First-principles data

Formula	Symmetry	System	Theory	Result	measured
orthorhombic Ti-Pd compound Ti2Pd3(100) slab	Cmcm	21.1 Å thick film	r²SCAN	mean distance to the nearest neighbour 2.626 Å; distance between the film's outermost nuclei 19.96 Å; shortest distance between two atoms 2.603 Å	-
In7GaSe8	R3m	sheet, 1 layer	HSE06+D3	calculated smallest direct gap 2.418 eV	-
tetragonal HfO4Si	I41/amd	rhodium substituting for hafnium (Rh_Hf), 1/8 substitution	LDA	net spin moment of the cell 1 μB; largest spin moment on one atom 0.530 μB	-
tetragonal cesium manganese chloride (Cs3MnCl5)	I4/mcm	neutral native chlorine interstitial (Cl_i), relative to the pure elements, supercell of 36 atoms	SevenNet-0 (machine-learned potential)	formation energy -0.7 eV	-
orthorhombic rubidium palladium selenide (Rb2PdSe2)	Immm	-	TASK	calculated smallest direct gap 1.794 eV	-
MnRuIrGe	F-43m	-	r²SCAN	density of states within about 0.4 eV of the Fermi level 0.488 states/eV per atom; spin polarisation near the Fermi level 89.30 %; largest spin moment on one atom 3.694 μB	-
CaZrP2	R3m	(11-20) surface, 5.7 Å film	GGA-PBEsol	surface energy 1.4 J/m²	-
rhombohedral Ag-In-Al compound Ag6InAl(11-20) slab	R-3	3.8 Å thick film	r²SCAN	mean distance to the nearest neighbour 2.676 Å; distance between the film's outermost nuclei 2.822 Å; shortest distance between two atoms 2.620 Å	-
monoclinic Ca-Ir-Al compound Ca2Ir2Al3	C2/m	-	GGA-PBEsol	density of states within about 0.2 eV of the Fermi level 0.459 states/eV per atom; shear modulus (Hill average) 44.75 GPa; Young's modulus (Hill average) 113.7 GPa; Poisson's ratio (Hill average) 0.270; longitudinal speed of sound in a polycrystal 4.622 km/s; transverse speed of sound in a polycrystal 2.595 km/s	-
monoclinic AtPoRh	C2/m	isolated sheet, 1 monolayer	rev-vdW-DF2	ionization energy 4.6 eV	-
zircon-type CrO4Y(110) slab	-	10.0 Å thick film	PET-OMat-S (machine-learned potential)	surface energy 0.6 J/m²	-
orthorhombic strontium tin oxide (SrSnO3)	Imma	potassium substituting for strontium (K_Sr), 1/6 substitution	HSE	calculated widest gap near the Fermi level 3.282 eV; calculated gap between filled and empty levels 0.000 eV	undoped SrSnO3 (perovskite, Pnma): optical gap 4.06 eV